Crystal  Case  Functional  Remark  Result
amorphous SiO2 with 4.1 OH per nm²  reaction [C5H12O2Si]H* + RuO4 → [C5H12O2Si]ORuO2(OH)* at a full inhibitor layer of trimethoxy(propyl)silane (bound by Si(nPr)(OMe)3 + H* → SiC5H13O2* + CH4O; 2.8 per nm²), 1.45 nm² cell, gas at 10 Pa  transition-state theory on r2SCAN+rVV10  not checked against measurements; an unconfirmed saddle; one patch of a glass that a learned potential made; the slab has a lower form; with estimated vibrations  Arrhenius activation energy of the reaction from the adsorbed state (250 °C) 0.72 eV; log10 of the prefactor of the reaction from the adsorbed state in s⁻¹ (250 °C) 12.6; log10 of the rate constant of the reaction from the adsorbed state in s⁻¹ (250 °C) 5.7; log10 of the reverse rate constant in s⁻¹ (250 °C) -1.4; log10 of the forward rate per site in s⁻¹, ignoring the reverse reaction (250 °C) -2.9
β-Si<sub>3</sub>N<sub>4</sub>(0001) with 6.0 OH/nm² and 6.0 NH/nm²  reaction O-H* + MoF6 → O-MoF5* + HF, at a gas pressure of 10 Pa, in a 1.50 nm² simulation cell  transition-state theory on r2SCAN+rVV10  this method missed its lab check on sticking probabilities; includes a surface proton's move; the slab has a lower form  Arrhenius activation energy of the reaction from the adsorbed state (250 °C) 1.01 eV; log10 of the prefactor of the reaction from the adsorbed state in s⁻¹ (250 °C) 13.2; log10 of the rate constant of the reaction from the adsorbed state in s⁻¹ (250 °C) 3.4